Computed values

At the GGA-PBEsol level, a (100)-oriented surface of YbRu₂Si₂ (space group I4/mmm) (4.1 Å thick layer) shows a WF of 4.3 eV.

At the r²SCAN level, a (001)-oriented surface of WSTe (space group F4̄3m) (5.1 Å thick layer) shows a DOS near EF (about ±0.2 eV) of 0.497 states/eV per atom.

According to PET-OMat-S (machine-learned potential), Sr4Al3In (space group Pm) has a ΔEf of -0.2 eV/atom.

At the GGA-PBEsol level, Fe₁₃Co₃ (space group P4/mmm) shows a transverse acoustic velocity vT in polycrystalline form of 3.499 km/s and a Debye temperature derived from elastic moduli of 522.5 K.

At the GGA-PBEsol level, Y₂Ag₂Te₃S (space group Cm) shows a longitudinal wave speed cL in a polycrystal of 3.611 km/s, a transverse acoustic velocity vT in polycrystalline form of 1.940 km/s and a Debye temperature derived from elastic moduli of 217.3 K.

According to GGA-PBEsol, a (001)-oriented surface of La₅Ga₂ (space group C2/c) (8.7 Å thick layer) (remark: doubtful: the cells may differ in a second way, such as a distortion that only some of them made, so their differences needn't come from the stated change) has an average nearest-neighbor distance of 3.024 angstrom and a slab thickness between the outermost nuclei of 7.061 angstrom.

At the BEEF-vdW level, AgSnSiGeTe₄ (space group P2/m) (remark: doubtful: it includes the strain energy of another functional's geometry) shows a mixing energy relative to AgSnGe₂Te₄ and AgSnSi₂Te₄ in the P2/m structure of 1.449 meV atom⁻¹.

At the r²SCAN level, a neutral Ge vacancy (site 2 of 3) in SiGe (space group P-6m2) (36-atom cell) shows an average displacement of first-nearest-neighbor atoms away from the defect site of -0.278 angstrom and a maximum change in position of a host atom of 0.333 angstrom.

According to HSE, Nb5Cr4Fe (space group P4/mmm) has a DOS near EF (about ±0.2 eV) of 0.746 states/eV per atom, a near-EF spin polarization of -42.29 % and a maximum spin magnetic moment on a single atom of 2.403 μB.

According to GGA-PBEsol, Ru₅Ni₃ (space group P3m1) has a second-order elastic constant C33 of 504.2 GPa, a second-order elastic constant C44 of 107.8 GPa, a ν_VRH of 0.301, a longitudinal wave speed cL in a polycrystal of 6.404 km/s, a transverse acoustic velocity vT in polycrystalline form of 3.419 km/s and a Debye temperature derived from elastic moduli of 491.0 K.

At the vdW-DF3-opt1 level, a (101̄0)-oriented surface of Ca₅ZnPb₃ (space group P6₃/mcm) (8.1 Å thick layer) shows a DOS near EF (about ±0.2 eV) of 1.007 states/eV per atom.

At the vdW-DF-cx level, Rb substituting for Sr in rock-salt SrO (space group Fm-3m) (1 in 16) (remark: doubtful: it includes the strain energy of another functional's geometry) shows an energy of substitution of 4.7 eV.

According to PBEsol+DMFT, La2CuO4 (space group Cmce) has a max. long-lived d moment (PM state) of 0.790 μB and a max. instantaneous d moment of 0.918 μB.

At the PBEsol+DMFT level, a substitutional Fe impurity at the Co site (FeCo) in TiCo₂P₂ (space group P3̄m1) (dopant: Fe, 25%) shows a max. long-lived d moment (PM state) of 0.313 μB and a max. instantaneous d moment of 1.700 μB.

At the r²SCAN level, a (100)-oriented surface of V₇Ru (space group I4/mmm) (8.4 Å thick layer) shows a DOS near EF (about ±0.2 eV) of 1.087 states/eV per atom.

According to WC, a (110) film of CoFe (thickness of about 8 Å, with substitution of the outermost Fe by Pt) has a DOS near EF (about ±0.2 eV) of 1.084 states/eV per atom, a near-EF spin polarization of -65.86 % and a maximum spin magnetic moment on a single atom of 2.727 μB.